diamond cubic Si, Hfᵢ center, charge 0, spin 1, about C3v symmetry, nucleus: Si with 4 Si at 2.34 to 2.46 Å and 1 Hf at 2.77 Å, 2.77 Å from the atom with the most spin, mean of 3 alike / HSE06 (remark: the ground state is unsure; sensitive to the k-mesh; the isotropic part lacks core polarization) / ²⁹Si principal hyperfine coupling constant (smallest in magnitude): 3.06 MHz / intermediate-magnitude principal value of the ²⁹Si hyperfine tensor: 3.96 MHz / silicon-29 hyperfine interaction along the principal axis of strongest coupling: -13.9 MHz
amorphous In-Ga-Zn oxide (In:Ga:Zn = 1:2:1), In atom (neighbours O at 2.13, 2.14, 2.17, 2.22 and 2.24 Å; nearest metal Zn at 3.18 Å; 2.02 Å from the defect) at an O vacancy (charge +2; the missing O was bonded to 2 In and 1 Ga; nearest metals Ga at 2.0 Å, In at 2.0 Å, In at 2.9 Å, In at 3.4 Å and Ga at 3.5 Å) / r2SCAN (remark: not checked against measurements; a learned potential made the glass; includes a lasting rearrangement of the glass; without the cell's charged background, about 0.2 eV higher per unit of positive charge; with the core hole its sign may differ) / In 1s binding energy shift without final-state effects, relative to the In average in the defect-free film: 0.90 eV / change in the atom's initial-state In 1s binding energy on introducing the defect: 0.94 eV
monoclinic HfO2 (P21/c), interstitial C, net spin 0 μB at charge +4 and 1 μB at charge +3, in a metastable form at charge +4 / HSE06 (remark: one charge is never the lowest (negative U); such values missed their lab check) / relaxation energy in charge state +4, from the equilibrium geometry of charge state +3: 2.23 eV / Huang–Rhys factor S for relaxation in charge state +4 from the geometry of charge state +3: 54 / effective phonon frequency ħΩ for charge state +4 in the +4/+3 configuration coordinate diagram: 39 meV / relaxation energy in charge state +3, from the equilibrium geometry of charge state +4: 2.02 eV / Huang–Rhys factor S for relaxation in charge state +3 from the geometry of charge state +4: 41 / effective phonon frequency ħΩ for charge state +3 in the +4/+3 configuration coordinate diagram: 46 meV
F on O's site in amorphous In-Zn oxide (In:Zn = 1:3), mean over sites / DD-PBE0 (remark: a learned potential made the glass; not checked against measurements; some sites trap no further electrons; some of its traps are shallow in r2SCAN, and may ionise in a larger cell) / trap depth Ec − Et (+/-): -0.90 eV